Simulation summary

Task: estimate the GGA-PBEsol result for defect chalcopyrite CdGa2Te4 (I-4).
Answer: hole effective mass (harmonic mean over directions) 0.195 m0

Q: What does GGA-PBEsol give for BaFe2HfO6 (R3, no. 146) (-1.2% equibiaxial strain in (0001)) (remark: doubtful)?
A: The hole effective mass (harmonic mean over directions) is 2.136 m0.